{"compound": "BaAg2S2", "space_group": "I41/amd", "method": "r2SCAN+rVV10", "electron mass (in the ab plane) [m_e]": 0.81, "electron mass (along c) [m_e]": 0.35}
{"compound": "monoclinic BiIn3S4", "space_group": "Cc, monoclinic", "method": "r2SCAN+rVV10", "electron mass (at 3° from the normal to the bc plane) [m_e]": 0.17, "electron mass (along b) [m_e]": 0.31, "electron mass (at 3° from c) [m_e]": 0.35}